DFT results

Task: estimate the PBE+D3(BJ) result for W3VS8 (Pmm2).
Answer: enthalpy of formation -0.95 eV per atom

Task: estimate the PBE result for Sn$_{2}$CGe (R3m, rhombohedral).
Answer: enthalpy of formation 0.64 eV per atom

Q: What does PBE give for TiCoGe (P31m)?
A: The enthalpy of formation is -0.59 eV per atom.

Task: estimate the PET-OMat-S (machine-learned potential) result for MgCdZn2Se4 (Cm).
Answer: enthalpy of formation -0.81 eV per atom

Q: What does r²SCAN give for a sheet of AlTaTe4 (P2/m) (1 layer) (remark: doubtful: it includes the strain energy of another functional's geometry)?
A: The enthalpy of formation is -0.34 eV per atom.

Task: estimate the PBE+D3(BJ) result for WMo3Se4S2Te2 (Pm).
Answer: enthalpy of formation -0.60 eV per atom

Task: estimate the PBE+D3(BJ) result for Sn$_{2}$GeSe$_{6}$ (C2/m, monoclinic).
Answer: enthalpy of formation -0.29 eV per atom

Q: What does optB88-vdW give for CoNi (R$\bar{3}$m, rhombohedral)?
A: The enthalpy of formation is 0.01 eV per atom.

Q: What does PET-OMat-S (machine-learned potential) give for CoCuSi$_{2}$ (Pmn2$_{1}$, orthorhombic) (remark: doubtful: it relaxed to a cell whose proportions differ from the given one's by over 8%)?
A: The enthalpy of formation is -0.19 eV per atom.

Task: estimate the PBEsol result for Sc$_{2}$BiO$_{4}$Cl (P4/mmm, tetragonal).
Answer: enthalpy of formation -2.55 eV per atom

Q: What does MACE-MPA-0 (machine-learned potential) give for Ru$_{3}$Ga (P6$_{3}$/mmc, hexagonal)?
A: The enthalpy of formation is 0.02 eV per atom.

Task: estimate the PBE+D3(BJ) result for Bi$_{2}$Sb$_{4}$Se$_{2}$Te$_{7}$ (C2/m, monoclinic).
Answer: enthalpy of formation -0.20 eV per atom

Q: What does r²SCAN give for RuCoNi$_{2}$Si$_{8}$ (R$\bar{3}$m, rhombohedral)?
A: The enthalpy of formation is -0.38 eV per atom.

Q: What does SevenNet-0+D3(BJ) (machine-learned potential) give for an isolated sheet of BiSbGa$_{2}$Te$_{6}$ (Pm, monoclinic) (number of layers: 1)?
A: The enthalpy of formation is -0.15 eV per atom.

Task: estimate the SevenNet-l3i5 (machine-learned potential) result for InAl2GaAsPSb2 (Cm).
Answer: enthalpy of formation -0.26 eV per atom

Q: What does optB88-vdW give for an isolated sheet of 1T-PtSe$_{2}$ (P$\bar{3}$m1, trigonal) (number of layers: 1) (remark: doubtful: it includes the strain energy of another functional's geometry)?
A: The enthalpy of formation is -0.26 eV per atom.